Calculated properties

Ag2 Ba1 In2 [P4/nmm]
functional: r2SCAN+SOC
remark: doubtful: it includes the strain energy of another functional's geometry
E_f: -0.36 eV/atom

Ni2AgAl3 [P4/mmm]
functional: DFT-LDA
remark: doubtful: it includes the strain energy of another functional's geometry
E_f: -0.49 eV/atom

Ca1 La2 Zn1 [Immm]
functional: vdW-DF-cx
remark: doubtful: it includes the strain energy of another functional's geometry
E_f: -0.09 eV/atom

Au2 In2 Ni3 [R-3m]
functional: SOGGA
E_f: -0.08 eV/atom